Simulation summary

We ran DD-RSH-CAM on Re on Si's site in ZrSiO4 (space group I41/amd) and found that its distance from the Re atom to its nearest neighbour, O (charge -5) is 1.95 Å and its displacement of the Re atom from the lattice site (charge -5) is 0.52 Å. When Re on Hf's site in HfZrO4 (space group Cmmm) is calculated with hybrid DFT (HSE06), the distance from the Re atom to its nearest neighbour, O (charge +3) is 1.86 Å, the displacement of the Re atom from the lattice site (charge +3) is 0.00 Å, the distance from the Re atom to its nearest neighbour, O (charge +2) is 1.88 Å, the displacement of the Re atom from the lattice site (charge +2) is 0.00 Å, the distance from the Re atom to its nearest neighbour, O (charge +1) is 1.95 Å and the displacement of the Re atom from the lattice site (charge +1) is 0.00 Å.